Mg/Cu(111) (single adatom, B step, triangular microfacet) by transition-state theory on RPBE with r²SCAN+rVV10's prefactor (remark: the same calculation in r2SCAN+rVV10 missed its lab check on barriers; only a scale, as the barrier is under 3 kT) -> adatom jump rate per path on the terrace at 25 °C 9e+11 s⁻¹, adatom jump rate per path on the terrace at 100 °C 1e+12 s⁻¹, adatom jump rate per path on the terrace at 250 °C 1.3e+12 s⁻¹, adatom jump rate per path on the terrace at 400 °C 1.4e+12 s⁻¹